Computed values

a Si vacancy with 3 N in place of 3 C beside it near the interface of SiO2 on the polar faces of 4H-SiC, 3.2 Å into the 4H-SiC from interface 1, the Si face, (0001), of 4H-SiC against SiO2 | r2SCAN meta-GGA (remark: one site in one model; shallow levels aren't counted) | favored charge state with the Fermi energy at the 4H-SiC VBM 0.00 e | stable charge state for E_F at the 4H-SiC conduction band minimum -1 e